First-principles data

Task: estimate the PET-OMat-S+D3(BJ) (machine-learned potential) result for tetragonal KRbNa2Se2 [P4mm, tetragonal].
Answer: arithmetic mean of the Voigt and Reuss shear moduli 12.24 GPa, modulus of elasticity (Hill average) 30.93 GPa, C11 41.18 GPa, C12 7.64 GPa, C13 15.64 GPa and C33 36.68 GPa

Task: estimate the PET-MAD-S 1.6+D3(BJ) (machine-learned potential) result for triclinic Cd2Mg3ZnS2Se4 [P1, triclinic].
Answer: arithmetic mean of the Voigt and Reuss shear moduli 18.97 GPa, modulus of elasticity (Hill average) 51.10 GPa, highest zone-center phonon frequency of the computed cell 361.9 1/cm, E_mix (ref. CdZn2SSe2 and CdMg2SSe2, both Imm2) 4.525 meV/atom, Poisson's ratio ν_H in the Hill approximation 0.347 and polycrystalline longitudinal sound velocity 4.421 km s⁻¹

Q: What does vdW-DF3-opt2 give for trigonal GaB2P3 [P3m1, trigonal]?
A: The arithmetic mean of the Voigt and Reuss shear moduli is 97.66 GPa, the modulus of elasticity (Hill average) is 231.3 GPa, the C11 is 251.3 GPa, the C12 is 49.18 GPa, the C13 is 46.72 GPa and the C33 is 315.0 GPa.

Task: estimate the GGA-PBEsol result for trigonal In2GaAl3Sb6 [P3m1, trigonal].
Answer: arithmetic mean of the Voigt and Reuss shear moduli 24.92 GPa, modulus of elasticity (Hill average) 63.85 GPa, C11 84.50 GPa, C12 34.90 GPa, C13 24.55 GPa and C33 100.5 GPa

Q: What does MACE-MPA-0 (machine-learned potential) give for rhombohedral Nb2Ru3Sn2 [R3m, rhombohedral]?
A: The arithmetic mean of the Voigt and Reuss shear moduli is 79.80 GPa, the modulus of elasticity (Hill average) is 212.8 GPa, the C11 is 336.0 GPa, the C12 is 164.3 GPa, the C13 is 145.6 GPa and the C33 is 335.2 GPa.

Q: What does r²SCAN give for monoclinic B2AsP [Cm, monoclinic]?
A: The arithmetic mean of the Voigt and Reuss shear moduli is 155.4 GPa, the modulus of elasticity (Hill average) is 350.1 GPa, the highest zone-center phonon frequency of the computed cell is 775.1 1/cm, the E_mix (ref. BP and BAs, both P63mc) is 16.25 meV/atom, the Poisson's ratio ν_H in the Hill approximation is 0.126 and the Vickers hardness (empirical model) is 23.46 GPa.

Task: estimate the PET-OMAD-S (machine-learned potential) result for MgHfAg2 [Fm-3m].
Answer: arithmetic mean of the Voigt and Reuss shear moduli 35.63 GPa, modulus of elasticity (Hill average) 95.53 GPa, C11 125.2 GPa, C12 87.28 GPa, C44 54.29 GPa and Poisson's ratio ν_H in the Hill approximation 0.341

Task: estimate the SevenNet-l3i5 (machine-learned potential) result for orthorhombic BaTcN3 [Cmcm, orthorhombic].
Answer: arithmetic mean of the Voigt and Reuss shear moduli 24.04 GPa, modulus of elasticity (Hill average) 63.69 GPa, Poisson's ratio ν_H in the Hill approximation 0.325, polycrystalline longitudinal sound velocity 4.124 km s⁻¹, transverse elastic wave velocity in the polycrystal 2.102 km s⁻¹ and Debye temperature Θ_D from the average sound velocity 273.1 K

Task: estimate the SevenNet-l3i5 (machine-learned potential) result for trigonal Nb4CN [P-3m1, trigonal].
Answer: arithmetic mean of the Voigt and Reuss shear moduli 81.81 GPa, modulus of elasticity (Hill average) 218.3 GPa, C11 321.7 GPa, C12 120.0 GPa, C13 183.7 GPa and C33 399.4 GPa

Q: What does SevenNet-0 (machine-learned potential) give for monoclinic Ga3PNSb [Cm, monoclinic]?
A: The arithmetic mean of the Voigt and Reuss shear moduli is 10.87 GPa, the modulus of elasticity (Hill average) is 30.26 GPa, the highest zone-center phonon frequency of the computed cell is 408.8 1/cm, the Poisson's ratio ν_H in the Hill approximation is 0.392, the polycrystalline longitudinal sound velocity is 3.461 km s⁻¹ and the transverse elastic wave velocity in the polycrystal is 1.461 km s⁻¹.

Q: What does GGA-PBEsol give for rock-salt sodium hydride?
A: The arithmetic mean of the Voigt and Reuss shear moduli is 20.41 GPa, the modulus of elasticity (Hill average) is 47.83 GPa, the C11 is 47.97 GPa, the C12 is 12.43 GPa and the C44 is 22.39 GPa.

Task: estimate the PET-OMat-S (machine-learned potential) result for ScRu2RhB2 [Cmmm].
Answer: arithmetic mean of the Voigt and Reuss shear moduli 108.4 GPa, modulus of elasticity (Hill average) 279.3 GPa, Poisson's ratio ν_H in the Hill approximation 0.289, polycrystalline longitudinal sound velocity 6.726 km s⁻¹, transverse elastic wave velocity in the polycrystal 3.665 km s⁻¹ and Debye temperature Θ_D from the average sound velocity 521.0 K